DFT results

[GAM] ordered In0.75Ga0.25As0.5Sb0.5 (Pmm2), under biaxial strain of +3% in the (001) plane, other dimensions fixed: energy relative to the unstrained cell = 13.85 meV/atom, mean in-plane stress, positive in tension = 2.153 GPa
[EAM (force field)] Ti4NiAg (P4/mmm), biaxial ε∥ = +1%, (110) plane: energy relative to the unstrained cell = 1.291 meV/atom, mean in-plane stress, positive in tension = 1.219 GPa
[PET-OMAD-S (machine-learned potential)] Nb5Se4 (I4/m), uniaxially strained by -1.5% along [100]: energy relative to the unstrained cell = 1.320 meV/atom, uniaxial stress, positive in tension = -1.512 GPa
[PET-OMat-S+D3(BJ) (machine-learned potential)] KNaSr2Cl6 (R3), +0.75% uniaxial strain along [11-20]: energy relative to the unstrained cell = 0.101 meV/atom, uniaxial stress, positive in tension = 0.149 GPa
[PET-OMat-S (machine-learned potential)] Zr5VC6 (C2/m), -2.25% biaxial strain in the (001) plane: energy relative to the unstrained cell = 18.76 meV/atom, mean in-plane stress, positive in tension = -11.26 GPa
[PET-OMat-S (machine-learned potential)] ordered W0.5Mo0.5 (Cmm2), biaxial ε∥ = +3%, (001) plane: energy relative to the unstrained cell = 38.19 meV/atom, mean in-plane stress, positive in tension = 12.08 GPa
[r2SCAN+D3(BJ)] BiSeI (P2_1/m), biaxial ε∥ = +0.5%, (100) plane: energy relative to the unstrained cell = 0.213 meV/atom, mean in-plane stress, positive in tension = 0.197 GPa
[DFT-HSE06] Ba2BiBr (R-3m), under biaxial strain of -3% in the (0001) plane, other dimensions fixed (remark: doubtful: two programs disagree under PBEsol): energy relative to the unstrained cell = 14.70 meV/atom
[PET-OMAD-S (machine-learned potential)] NaAgBaFeV2O8 (P3m1), under biaxial strain of +2% in the (0001) plane, other dimensions fixed: energy relative to the unstrained cell = 7.656 meV/atom, mean in-plane stress, positive in tension = 4.608 GPa
[PET-OMat-S (machine-learned potential)] HfZr2N (Cmc2_1), biaxial ε∥ = -3%, (010) plane: energy relative to the unstrained cell = 22.79 meV/atom, mean in-plane stress, positive in tension = -7.206 GPa
[SevenNet-l3i5 (machine-learned potential)] Ru2CuAl6 (C2/m), uniaxially strained by -1.2% along [100] (remark: doubtful: it relaxed to a cell whose proportions differ from the given one's by over 8%): energy relative to the unstrained cell = 0.809 meV/atom, uniaxial stress, positive in tension = -1.510 GPa
[DFT-r2SCAN] TlSe-type InGaSe2 (I4/mcm), +2.4% uniaxial strain along [110]: energy relative to the unstrained cell = 1.549 meV/atom, uniaxial stress, positive in tension = 0.783 GPa
[r2SCAN+D3(BJ)] HfSnS4 (C2/m), biaxial ε∥ = +1.5%, (100) plane: energy relative to the unstrained cell = 4.812 meV/atom, mean in-plane stress, positive in tension = 2.279 GPa
[PET-OMat-S (machine-learned potential)] Mn6GaGe (P4/mmm), under biaxial strain of +2% in the (100) plane, other dimensions fixed: energy relative to the unstrained cell = 9.044 meV/atom, mean in-plane stress, positive in tension = 6.154 GPa
[PET-OMAD-S (machine-learned potential)] Cd3MgZn2Se5Te (Cm), under +1.5% shear between [100] and [010]: energy relative to the unstrained cell = 0.259 meV/atom, shear stress = 0.196 GPa
[SevenNet-0 (machine-learned potential)] CoSn2 (I4/mcm), +3% uniaxial strain along [100]: energy relative to the unstrained cell = 2.618 meV/atom, uniaxial stress, positive in tension = 1.432 GPa
[DFT (LDA)] AgF, 2D sheet, in-plane εxx = εyy = +1%: energy relative to the unstrained cell = 0.068 meV/atom, mean in-plane stress, positive in tension = 0.408 N/m
[MACE-MPA-0 (machine-learned potential)] Mn3B4 (Immm), biaxial ε∥ = -2.4%, (100) plane: energy relative to the unstrained cell = 17.10 meV/atom, mean in-plane stress, positive in tension = -15.38 GPa
[r2SCAN+D3(BJ)] Bi2SbTe3 (P-3m1), uniaxially strained by -4.5% along [0001] (remark: doubtful): energy relative to the unstrained cell = 6.369 meV/atom
[DFT-r2SCAN] ordered InP0.4As0.6 (I-4m2), biaxial ε∥ = -0.8%, (110) plane: energy relative to the unstrained cell = 0.968 meV/atom, mean in-plane stress, positive in tension = -0.696 GPa
[CHGNet 0.3.0+D3(BJ) (machine-learned potential)] SeO2 (P212121), +1.2% shear strain between [100] and [001]: energy relative to the unstrained cell = 0.080 meV/atom, shear stress = 0.181 GPa
[DFT-PBEsol] Pb4Mg2Se5Te (P-3m1), +2.4% biaxial strain in the (11-20) plane: energy relative to the unstrained cell = 8.737 meV/atom, mean in-plane stress, positive in tension = 2.112 GPa
[Tersoff (force field)] SiO2 (Cc), +4.5% shear strain between [010] and [001]: energy relative to the unstrained cell = 2.567 meV/atom, shear stress = 1.155 GPa
[DFT-PBEsol] Ba3Sc2Cr2As2O5 (I4/mmm), under biaxial strain of -3% in the (100) plane, other dimensions fixed (remark: doubtful: two programs disagree under PBEsol): energy relative to the unstrained cell = 21.00 meV/atom